Computed values

r²SCAN predicts that amorphous Si93Zr7 oxide (remark: a learned potential made the glass) has a static dielectric constant of 4.26. r²SCAN gives amorphous Ge43Si19Te38 (remark: a learned potential made the glass) a static dielectric constant of 20.0. r²SCAN gives amorphous Sb28Si20Te30Se22 (remark: a learned potential made the glass) a static dielectric constant of 17.7. r²SCAN gives lanthanum silicon oxynitride glass (La0.69Si0.31O1.309N0.231) (remark: a learned potential made the glass) a static dielectric constant of 21.1. r²SCAN predicts that amorphous Hf45Ti37Al18 oxide (remark: a learned potential made the glass) has a static dielectric constant of 18.8. r²SCAN gives boron-carbon-nitrogen-hydrogen glass (24 at.% B, 47 at.% C, 11 at.% N and 18 at.% H, 2.899 g/cm3) (remark: a learned potential made the glass) a static dielectric constant of 10.1. r²SCAN gives amorphous Si24Se50Te26 (remark: a learned potential made the glass) a static dielectric constant of 9.04. r²SCAN predicts that amorphous Ta49Al36Ge15 oxide (remark: a learned potential made the glass) has a static dielectric constant of 10.9. r²SCAN gives aluminum lanthanum hafnium oxynitride glass (Al0.56La0.3Hf0.14O1.283N0.192) (remark: a learned potential made the glass) a static dielectric constant of 14.9. r²SCAN predicts that silicon-nitrogen-hydrogen glass (55 at.% Si, 8 at.% N and 37 at.% H, 2.044 g/cm3) (remark: a learned potential made the glass) has a static dielectric constant of 11.1. r²SCAN predicts that Se0.45Ge0.35As0.2 glass (remark: a learned potential made the glass) has a static dielectric constant of 15.7. r²SCAN gives Sn0.5Ga0.36Zn0.14O1.68 glass (remark: a learned potential made the glass) a static dielectric constant of 14.1. r²SCAN gives amorphous Zr55Si36Ta9 oxide (remark: a learned potential made the glass) a static dielectric constant of 12.7. r²SCAN gives amorphous Ge30As29Te29Se12 (remark: a learned potential made the glass) a static dielectric constant of 20.7. r²SCAN gives amorphous As40Ge10Te50 (remark: a learned potential made the glass) a static dielectric constant of 20.6. r²SCAN predicts that silicon strontium oxynitride glass (Si0.74Sr0.26O0.344N0.931) (remark: a learned potential made the glass) has a static dielectric constant of 9.71. r²SCAN gives amorphous Ti90Si10 oxide (remark: a learned potential made the glass) a static dielectric constant of 28.8. r²SCAN predicts that Si0.47Al0.25Zn0.16La0.12O1.66 glass (remark: a learned potential made the glass) has a static dielectric constant of 8.19. r²SCAN predicts that amorphous Zn58Sn26In16 oxide (remark: a learned potential made the glass) has a static dielectric constant of 14.7. r²SCAN gives silicon magnesium boron oxynitride glass (Si0.65Mg0.3B0.05O0.769N0.604) (remark: a learned potential made the glass) a static dielectric constant of 7.80. r²SCAN predicts that silicon aluminum oxynitride glass (Si0.59Al0.41O1.113N0.455) (remark: a learned potential made the glass) has a static dielectric constant of 6.97. r²SCAN gives amorphous Al50Si36Ca14 oxynitride with 6% N (remark: a learned potential made the glass) a static dielectric constant of 7.83. r²SCAN gives Al0.52Lu0.21Hf0.18Si0.09O1.64 glass (remark: a learned potential made the glass) a static dielectric constant of 11.1. r²SCAN gives Zr0.66La0.23Ti0.11O1.89 glass (remark: a learned potential made the glass) a static dielectric constant of 23.5.